Calculated properties

## monoclinic boron nitride (BN) (Pm)
HSE results
magnetic moment per atom: 0.00 μB per atom